First-principles data

r2SCAN gives B at the Σ11 (113)[1-10] STGB in fcc Ir (at interstitial sites, 2.72 atoms nm⁻² of solute) a shortest B-Ir distance of 2.12 Å, a Bader charge of the B solute of 0.33 e and an expansion normal to the boundary, relative to the clean one of 0.11 Å.